First-principles data

1. HfGeSi (space group F222): r²SCAN E_f -0.44 eV per atom
2. DyY2O4Cl (space group P4/mmm): SevenNet-0 (machine-learned potential) elastic tensor component C11 166.1 GPa, elastic tensor component C12 63.06 GPa, elastic tensor component C13 19.54 GPa, elastic tensor component C33 98.08 GPa, elastic tensor component C44 -24.92 GPa